Computed values

| Compound | Space group | System | Theory | Remark | Result |
|---|---|---|---|---|---|
| zinc-blende GaSb | F-43m | vanadium (V, which isn't a vacancy) on Ga's site, in its lowest form at each charge | r2SCAN meta-GGA | not checked against measurements | relaxation volume ΔV_rel of the -1 charge state, Fermi energy at the valence band edge 3.9 Å³; trace of the relaxation volume tensor for q = -1, E_F at the CBM -18.7 Å³; gradient of formation energy against tensile biaxial strain, (001) plane, charge -1, p-type limit (E_F at VBM) -15 meV/%; lowest slope of formation energy vs. tensile strain among defect orientations, uniaxial stress along [110], charge -1, Fermi level at the valence band maximum -21 meV/%; maximum strain derivative of the defect formation energy over orientations, uniaxial tension along [110], charge state -1, Fermi level at the VBM 6 meV/% |
| a-InGaZnO (In:Ga:Zn = 1:1:2) | - | O atom (of those within 4 Å) whose 1s level changes most at an O vacancy (charge +2) | r2SCAN ΔSCF | not checked against measurements; a learned potential made the glass; some sites aren't minima in HSE06; most sites include a lasting rearrangement of the glass | O 1s ΔBE spread (1σ over 35 sites) 0.48 eV |
| GeO₂ film on the Ge(001) substrate | - | Ge atom (bonded to 1 O at 1.82 Å and 2 Ge at 2.44 to 2.47 Å; 2.0 Å from the defect's centre; 0.8 Å into the Ge from the interface) at interstitial H (charge -1; 1.0 Å into the amorphous GeO2 from the interface) in a stack | HSE06 hybrid DFT | one small model of the interface; includes a wider rearrangement of the stack; atoms move off their sites; the H stays a proton, with its electrons on the stack's own atoms | ground-state IAO charge of Ge 0.26 e |
| low-density non-crystalline InGaZnO₄ (mass density 5.53 g/cm³) | - | O atom (of a hydroxyl; neighbours Zn at 2.05 Å (which has 5 O), In at 2.22 Å (6 O), In at 2.25 Å (6 O); H at 0.967 Å; 0.97 Å from the defect) at interstitial H (charge +1; as a hydroxyl; nearest metals Zn at 2.6 Å, In at 2.7 Å, In at 2.8 Å, Ga at 3.2 Å and Ga at 3.2 Å), smeared by 1 eV, energy axis anchored to the peak position measured for ZnO | r2SCAN with a full core hole | such values missed their lab check; a learned potential made the glass; includes a lasting rearrangement of the glass | leading-edge position of the O K-edge XAS at σ_abs = 0.25 Mb 533.46 eV; center of mass of the O K-edge XAS spectrum between 528 and 548 eV 539.43 eV; 1st peak energy in O K-XANES (of 4 peaks) 535.1 eV; energy of the 2nd of 4 maxima in the oxygen K-edge X-ray absorption spectrum 536.4 eV; energy of the 3rd of 4 absorption maxima at the oxygen K edge 538.8 eV; X-ray absorption peak energy E_p (O K edge, 4th of 4 peaks) 546.7 eV |